DFT results

| Formula | Symmetry | System | Theory | Remark | Pairwise interaction energy ΔE_int (positive = repulsive) [eV] |
|---|---|---|---|---|---|
| In2Ga6Te2SbSe5 | P3m1 | middle pair | PBE+D3(BJ) | - | 0.467 |
| As5 In6 Pb1 Sr3 | P31m | close pair | LDA | doubtful: it includes the strain energy of another functional's geometry | -0.119 |
| As4 Cd1 In6 Sb3 | P1 | close pair | PBEsol | doubtful: it includes the strain energy of another functional's geometry | 0.102 |
| In1 S8 Zn7 | P3m1 | middle pair | SevenNet-l3i5 (machine-learned potential) | - | 0.537 |